Calculated properties

compound  space group  system  functional  remark  result
Ca2NiCuSn4  Amm2  -  DFT (r2SCAN)  -  formation energy per atom -0.44 eV per atom
Mn2SnF6 (manganese tin fluoride)  P-31m  (11-20) surface, 8.3 Å slab  HSE03  -  valence band maximum below the vacuum level 6.40 eV
Sr-Zn-Ga compound Sr3Zn8Ga3  P-1  neutral vacant Zn site (8-fold site), 28-atom cell, chemical potentials of the pure elements  r2SCAN+rVV10  doubtful: a label or description may not fit the structure that was computed  E_form 0.94 eV
ordered In0.4Al0.6N  I-4m2  substitutional C on the N site (site 3 of 3), sublattice concentration 1/25  hybrid DFT (HSE06)  -  calculated maximum gap around the Fermi energy 1.559 eV; calculated energy gap between occupied and unoccupied states 1.559 eV; M_tot per cell 1 μ_B; largest single-site spin moment (m_max) 0.299 μ_B
Mg3BN3  P4/mmm  (110) surface, 8.7 Å slab  optB88-vdW  -  valence band maximum below the vacuum level 3.99 eV
Nb-W-Mo compound NbWMo3  I4mm  (110) surface, 8.9 Å slab  DFT (r2SCAN)  -  work function φ 4.54 eV
Sr2AgBi  Fm-3m  (110) surface, 14.0 Å film  PBEsol+D3(BJ)  -  work function φ 2.47 eV
Ga-Mg-Bi compound GaMgBi2  P4/mmm  -  hybrid DFT (HSE06)  doubtful  DOS near E_F (about ±0.4 eV) 0.359 states/eV per atom
Sr-Ir-Rh-Ga compound SrIrRh2Ga4  R-3m  (10-10) surface, 4.8 Å slab  BLYP  -  DOS near E_F (about ±0.2 eV) 0.595 states/eV per atom
HfZrVS6 (hafnium zirconium vanadium sulfide)  R3  neutral vanadium-on-Hf antisite defect, 36-atom supercell  r2SCAN+D3(BJ)-ATM  doubtful: the average over energy may be far from the value at the Fermi level itself, and can even change the other way  DOS near E_F (about ±0.4 eV) 0.337 states/eV per atom
Cd6S2Se3Te  P3m1  neutral Cd vacancy (site 6 of 6), 48-atom cell, from the pure elements  r2SCAN+D3(BJ)  doubtful  E_form 3.39 eV
Al8N2P4SbAs  Fmm2  -  PET-OMAD-S (machine-learned potential)  -  polycrystalline shear modulus in the Voigt-Reuss-Hill approximation 38.43 GPa; VRH-averaged elastic modulus E 100.9 GPa; maximum phonon frequency at Γ (simulation cell) 485.0 cm⁻¹; Al4NP2Sb–Al4NP2As mixing energy (Pmm2 endmembers as reference) 8.140 meV atom⁻¹; ν_H 0.312; calculated Vickers hardness (empirical relation) 5.803 GPa
Hf2TaS3Se3  R3  two-dimensional structure, 1L  rVV10  -  DOS near E_F (about ±0.2 eV) 0.462 states/eV per atom
TiWPt2Si4  P4/mmm  Nb substituting for Ti, 1 in 4  r2SCAN+D3(BJ)  -  DOS near E_F (about ±0.4 eV) 0.441 states/eV per atom
Cs2MgFeH6 (cesium magnesium iron hydride)  P-3m1  -  PET-OMat-S (machine-learned potential)  -  V/N 17.0 Å³/atom
Zr3S4Te2  P3m1  neutral Zr vacancy (site 3 of 3), 36-atom cell, from the pure elements  r2SCAN+D3(BJ)  doubtful: the cell, or its vacuum, may be too small for this result  E_form 5.28 eV